First-principles data

Ge_Si substitutional defect at the interface between Al(001) and Si(001), 1.69·10¹⁴ at./cm²; r²SCAN (remark: the contact is strongly strained; an idealized interface; this method failed its lab check); ΔE vs. main interface site (Al site, Al interior): 0.71 eV
Au(001)/CoSi2(110) interface; r²SCAN+rVV10; separation work: 2.79 J m-2; work of adhesion (lesser of the work of separation and twice the metal surface energy): 2.79 J m-2; wetting angle: 0 °; interlayer distance at the interface: 2.01 Å
P63/mmc CrSb(10-11) on Pm-3m RbMnF3(100); r²SCAN+rVV10 (remark: this method failed a lab check: work of separation); ideal work of separation (W_sep): 0.95 J m-2
Co(0001)/OsB2(210) interface; r²SCAN+rVV10; interlayer distance at the interface: 1.28 Å
Fm-3m Cs2PtCl6(110) on P21/m HfSe3(10-1); r²SCAN+rVV10; ideal work of separation (W_sep): 0.28 J m-2; shortest interatomic distance across the interface: 2.83 Å; interfacial dipole energy: -0.25 eV
fcc Rh(111)/rhombohedral KYS2(0001) stack; r²SCAN+rVV10 (remark: this method failed a lab check: work of separation); ideal work of separation (W_sep): 0.44 J m-2
tetragonal MnO2(100) deposited on cubic RbF(100); r²SCAN+rVV10 with HSE06 band edges; valence band discontinuity ΔEv (positive if higher in MnO2): -0.48 eV; conduction band discontinuity ΔEc (positive if higher in MnO2): -6.45 eV
orthorhombic Ni3B(011)/zinc-blende ZnTe(110) stack; r²SCAN+rVV10 (remark: this method failed a lab check: work of separation); ideal work of separation (W_sep): 1.84 J m-2
interface of GaN with In0.125Al0.5625Ga0.3125N on GaN(0001); HSE06 with spin–orbit coupling (remark: this method failed a lab check: barrier for holes); valence band discontinuity ΔEv (positive if higher in GaN): 0.320 eV
Re(0001)/polar orthorhombic hafnia-type ZrO2(100) interface; r²SCAN+rVV10; interlayer distance at the interface: 1.46 Å
orthorhombic SrGa2Te4(010)/zircon-type HfSiO4(100) stack; r²SCAN+rVV10; ideal work of separation (W_sep): 0.66 J m-2; shortest interatomic distance across the interface: 2.42 Å; interfacial dipole energy: -1.02 eV
cubic TaIr3(111)/hexagonal BaNiO3(10-10) stack; r²SCAN+rVV10; shortest interatomic distance across the interface: 1.79 Å; interfacial dipole energy: 2.51 eV
orthorhombic FeP2(101)/monoclinic Al2O3(100) stack; r²SCAN+rVV10; ideal work of separation (W_sep): 0.56 J m-2; shortest interatomic distance across the interface: 2.63 Å; interfacial dipole energy: 0.61 eV
amorphous P0.6Mg0.4O1.9/4H-SiC; r²SCAN (remark: a learned potential made the glass); insulator density: 2.247 g/cc; electronic dielectric constant of the gate insulator: 2.120
IrGa in contact with InP(100); r²SCAN; specific interface energy γi: 0.66 J m-2
B2 YAg(110) deposited on orthorhombic RbO(011); r²SCAN+rVV10 with HSE06 band edges (remark: this method failed a lab check: a barrier's change between two metals on one substrate); Schottky barrier Φn: 0.67 eV; Schottky barrier Φp: 2.83 eV
amorphous ZrO2/MoW interface; r²SCAN (remark: a learned potential made the glass); separated-electrode WF: 4.083 eV; unrelaxed work of adhesion: 2.900 J m-2
Cd(0001) on Mg-ended KMgF3(001) (cubic perovskite structure); r²SCAN+rVV10 with HSE06 band edges; Schottky barrier Φn: 4.29 eV
amorphous Al2O3/crystalline Ti3Mg interface; r²SCAN (remark: a learned potential made the glass); separated-electrode WF: 3.957 eV; unrelaxed work of adhesion: 3.688 J m-2
Cu(111)/La2SiO5(−101) interface; r²SCAN+rVV10 with HSE06 band edges; Schottky barrier Φn: 2.88 eV
Ni2Si in contact with Si(110), with interfacial Ge; r²SCAN with HSE06 band edges (remark: this method failed its lab check); Schottky barrier Φn: 0.43 eV; Schottky barrier Φp: 0.69 eV
Pm-3m ErMg(100) on I41/a SrMoO4(001); r²SCAN+rVV10; shortest interatomic distance across the interface: 2.07 Å; interfacial dipole energy: -0.50 eV
rhombohedral PdCoO2(0001)/hexagonal BeO(11-20) stack; r²SCAN+rVV10 (remark: this method failed a lab check: work of separation); ideal work of separation (W_sep): 1.68 J m-2
Fm-3m NbN(100) on Fm-3m YN(100); r²SCAN+rVV10; shortest interatomic distance across the interface: 2.38 Å; interfacial dipole energy: 0.61 eV